| Formula | Space group | System | Theory | Remark | Result |
|---|---|---|---|---|---|
| 3C-CSi | - | Sc-for-C substitution, q = +3, Sc relaxed into a vacancy–Sc_i-like complex, phonon–electron scattering omitted, n_def = 1 × 10^20 cm^-3 | HSE06 (partly with r2SCAN force constants) + T-matrix and Boltzmann transport | the same calculation in r2SCAN missed its lab check on dopants that give free carriers; the defect's scattering is probably a little low; from a small supercell, whose images affect the defect strongly; rough, as an atom is too loosely held to be harmonic | phonon thermal conductivity kph at 300 K for a Casimir length of 20 nm 26.2 W m⁻¹ K⁻¹; phonon thermal conductivity kph at 300 K for a Casimir length of 100 nm 50.3 W m⁻¹ K⁻¹; phonon thermal conductivity kph at 300 K for a Casimir length of 1000 nm 77.8 W m⁻¹ K⁻¹ |
| C | Fd-3m | Au on C's site, neutral, 3 unpaired electrons | r2SCAN + T-matrix and Boltzmann transport | this method missed its lab check; leaves out scattering by the defect's spin or reorientation; rough, as it's largely extrapolated to long waves | phonon thermal conductivity at 300 K and a defect density of 1 × 10²¹ cm⁻³ 85.3 W m⁻¹ K⁻¹ |
| AlN | - | As-for-Al substitution, q = +2, defect density 1×10²⁰ cm⁻³, without phonon-carrier scattering, orientational average | PBEsol (partly with r2SCAN force constants) + T-matrix and Boltzmann transport | the same calculation in r2SCAN missed its lab check on dopants that give free carriers | lattice thermal conductivity at 300 K with defect scattering from the mass difference only 168 W m⁻¹ K⁻¹ |
| GaInO4Zn | #160 | Cr-for-In substitution, charge-neutral defect with 3 unpaired electrons, ordered configuration, averaged over crystal directions | HSE06 (partly with r2SCAN force constants) + T-matrix and Boltzmann transport | the same calculation in r2SCAN missed its lab check; leaves out scattering by the defect's spin or reorientation; the real, disordered material conducts heat much less well | κ_lat(300 K) at a defect concentration of 1×10¹⁷ cm⁻³ 25.4 W m⁻¹ K⁻¹; lattice thermal conductivity (LTC) with 1 × 10^18 defects/cm^3 at T = 300 K 25.4 W m⁻¹ K⁻¹; κL at 300 K with 1 × 10¹⁹ defects/cm³ 25.2 W m⁻¹ K⁻¹; lattice thermal conductivity κL (300 K, 1e20 defects/cm³) 23.9 W m⁻¹ K⁻¹; phonon thermal conductivity at 300 K and a defect density of 1 × 10²¹ cm⁻³ 17.9 W m⁻¹ K⁻¹ |
| beta-Ga2O3 | #12 | Li-for-Ga substitution, tetrahedral Ga position, defect charge -2, defect conc. 1E20/cm³, carrier–phonon scattering omitted, directional avg. | PBEsol (partly with r2SCAN force constants) + T-matrix and Boltzmann transport | the same calculation in r2SCAN missed its lab check on dopants that give free carriers; the defect's scattering is probably a little low; the change in the bonds probably reaches beyond the atoms calculated | phonon thermal conductivity at 300 K with defect-induced force-constant changes but no mass difference 14.5 W m⁻¹ K⁻¹ |
| corundum (Al2O3) | - | C-for-Al substitution, q = +1, C displaced from the lattice site, without electron-phonon scattering, isotropic average | PBEsol (partly with r2SCAN force constants) + T-matrix and Boltzmann transport | the same calculation in r2SCAN missed its lab check on dopants that give free carriers; the defect's scattering is probably a little low | κ_lat(300 K) at a defect concentration of 1×10¹⁷ cm⁻³ 36.4 W m⁻¹ K⁻¹; lattice thermal conductivity (LTC) with 1 × 10^18 defects/cm^3 at T = 300 K 36.3 W m⁻¹ K⁻¹; κL at 300 K with 1 × 10¹⁹ defects/cm³ 35.2 W m⁻¹ K⁻¹; lattice thermal conductivity κL (300 K, 1e20 defects/cm³) 28.1 W m⁻¹ K⁻¹; phonon thermal conductivity at 300 K and a defect density of 1 × 10²¹ cm⁻³ 14.9 W m⁻¹ K⁻¹ |